Simulation summary

1. C-type Y2O3, substitutional Ni impurity at the Y site, charge -1, spin 1, on the Y site with 6 O at a mean 2.28 Å, about S6 symmetry, nucleus: Y with 6 O at 2.22 to 2.36 Å, 3.97 Å from the atom with the most spin, mean of 6 alike: PBEsol on HSE06 geometries integrated spin magnetization in the atom's Voronoi volume 0.003 electrons
2. 4H-SiC, substitutional Ti impurity at the Si site next to an interstitial F atom, 4H polytype, charge 0, spin 1/2, on the quasi-cubic site of Si, about Cs symmetry, nucleus: C with 4 Si at 1.91 to 1.99 Å and 1 Ti at 2.20 Å, 2.2 Å from the atom with the most spin: r²SCAN on HSE06 geometries (remark: this charge is never the stable one) integrated spin magnetization in the atom's Voronoi volume 0.054 electrons
3. beta-Si3N4, substitutional Ge impurity at the Si site next to a substitutional Mg impurity at the Si site, charge -1, spin 1/2, about Cs symmetry, nucleus: Si with 4 N at 1.72 to 1.73 Å, 1.73 Å from the atom with the most spin: r²SCAN on HSE06 geometries integrated spin magnetization in the atom's Voronoi volume 0.002 electrons
4. w-AlN, substitutional Hf impurity at the Al site next to a substitutional Li impurity at the Al site, charge 0, spin 1/2, about C1 symmetry, nucleus: Al with 4 N at 1.87 to 1.89 Å, 1.89 Å from the atom with the most spin, the lower in isotropic coupling's size of 2 such: r²SCAN on HSE06 geometries integrated spin magnetization in the atom's Voronoi volume -0.003 electrons
5. o-HfO2 (Pca21), substitutional Al impurity at the Hf site next to a substitutional N impurity at the O site, charge +1, spin 1/2, on the O site with 3 Hf at a mean 2.10 Å, about C1 symmetry, nucleus: Hf with 6 O at 2.03 to 2.20 Å and 1 N at 2.34 Å, 2.34 Å from the atom with the most spin: r²SCAN on HSE06 geometries (remark: the electron may be partly the host's own) integrated spin magnetization in the atom's Voronoi volume -0.010 electrons
6. HfZrO4 (Pc), substitutional W impurity at the Hf site next to a substitutional Y impurity at the Hf site, polar orthorhombic phase, Hf and Zr in alternate (001) planes, charge -1, spin 1, about C1 symmetry, nucleus: Zr with 7 O at 2.05 to 2.24 Å, 3.43 Å from the atom with the most spin: HSE06 integrated spin magnetization in the atom's Voronoi volume 0.006 electrons, s contribution to the site's PAW-sphere spin magnetisation 0.003 electrons, integrated d spin density inside the atomic PAW sphere 0.004 electrons
7. zinc-blende GaAs (F-43m), substitutional Ta impurity at the Ga site, charge +1, spin 1/2, about D2d symmetry, nucleus: Ga with 4 As at 2.44 to 2.48 Å, 4.05 Å from the atom with the most spin, mean of 8 alike: DD-PBE0 on HSE06 geometries integrated spin magnetization in the atom's Voronoi volume 0.017 electrons
8. α-Al2O3, substitutional La impurity at the Al site next to a substitutional Zr impurity at the Al site, charge -1, spin 1, about C1 symmetry, nucleus: Zr with 6 O at 2.08 to 2.24 Å, part of the defect and with the most spin: r²SCAN on HSE06 geometries integrated spin magnetization in the atom's Voronoi volume 1.088 electrons
9. diamond cubic Si (Fd-3m), S substitutional next to a Sb substitutional, charge 0, spin 1/2, about C3v symmetry, nucleus: Si with 4 Si at 2.35 to 2.37 Å, 3.75 Å from the atom with the most spin, mean of 6 alike: DD-PBE0 on HSE06 geometries (remark: the cell is far too small for this state) integrated spin magnetization in the atom's Voronoi volume 0.013 electrons
10. zinc-blende GaP, Ga-on-P antisite, charge 0, spin 1, about C3v symmetry, nucleus: P with 4 Ga at 2.36 Å, 7.72 Å from the atom with the most spin, mean of 6 alike: r²SCAN on HSE06 geometries (remark: the ground state is unsure) integrated spin magnetization in the atom's Voronoi volume 0.019 electrons
11. monoclinic Ga2O3, substitutional F impurity at the O site next to a substitutional Li impurity at the Ga site, charge 0, spin 1/2, on the Ga site with 4 O at a mean 1.84 Å and the O site with 3 Ga at a mean 1.91 Å, about C1 symmetry, nucleus: F with 1 Li at 1.93 Å and 2 Ga at 2.02 to 2.03 Å, part of the defect, 3.01 Å from the atom with the most spin: r²SCAN on HSE06 geometries integrated spin magnetization in the atom's Voronoi volume 0.001 electrons
12. C (Fd-3m), As substitutional next to a native C interstitial, charge +2, spin 1/2, about Cs symmetry, nucleus: C with 3 C at 1.31 to 1.43 Å, part of the defect and with the most spin: r²SCAN on HSE06 geometries integrated spin magnetization in the atom's Voronoi volume 0.588 electrons